Simulation summary

At the r2SCAN+rVV10 level, amorphous La oxide (remark: a learned potential made the glass) shows a volumetric mass density of 6.130 g/cm3, a Young's modulus of elasticity of 70.7 GPa, an average cation coordination of 6.18, an average bond length of 2.445 Å and an energy of formation of -3.62 eV per atom. At the r2SCAN+rVV10 level, amorphous Zn57Sn25Si18 oxide (remark: a learned potential made the glass) shows a volumetric mass density of 5.217 g/cm3, a Young's modulus of elasticity of 90.8 GPa, an average cation coordination of 4.60, an average bond length of 1.957 Å and an energy of formation of -1.92 eV per atom. At the r2SCAN+rVV10 level, Se-Ge-As-Te glass (23 at.% Ge, 18 at.% As and 18 at.% Te, balance Se) (remark: a learned potential made the glass) shows a volumetric mass density of 4.632 g/cm3, a Young's modulus of elasticity of 18.7 GPa, an average number of nearest neighbors per atom of 2.64, an average bond length of 2.473 Å and an energy of formation of -0.0748 eV per atom. At the r2SCAN+rVV10 level, Ge-As-Se-Te glass (26 at.% As, 20 at.% Se and 13 at.% Te, balance Ge) (remark: a learned potential made the glass) shows a volumetric mass density of 5.013 g/cm3, a Young's modulus of elasticity of 33.5 GPa, an average number of nearest neighbors per atom of 3.07, an average bond length of 2.506 Å and an energy of formation of 0.0130 eV per atom. According to r2SCAN+rVV10, amorphous Sn80Ge20 oxide (remark: a learned potential made the glass) has a volumetric mass density of 6.227 g/cm3, a Young's modulus of elasticity of 114 GPa, an average cation coordination of 5.63, an average bond length of 2.029 Å and an energy of formation of -1.71 eV per atom. According to r2SCAN+rVV10, amorphous La40Nb36Si17Te7 oxide (remark: a learned potential made the glass) has a volumetric mass density of 5.100 g/cm3, a Young's modulus of elasticity of 74.4 GPa, an average cation coordination of 5.99, an average bond length of 2.200 Å and an energy of formation of -3.15 eV per atom. According to r2SCAN+rVV10, SiBAlON glass (25.9 at.% Si, 8.9 at.% B, 2.2 at.% Al, 52.3 at.% O and 10.7 at.% N) (remark: a learned potential made the glass) has a volumetric mass density of 2.323 g/cm3, a Young's modulus of elasticity of 82.5 GPa, an average cation coordination of 3.74, an average bond length of 1.606 Å and an energy of formation of -2.51 eV per atom. According to r2SCAN+rVV10, amorphous Ta84Al16 oxide (remark: a learned potential made the glass) has a volumetric mass density of 6.914 g/cm3, a Young's modulus of elasticity of 85.3 GPa, an average cation coordination of 5.37, an average bond length of 1.930 Å and an energy of formation of -3.04 eV per atom.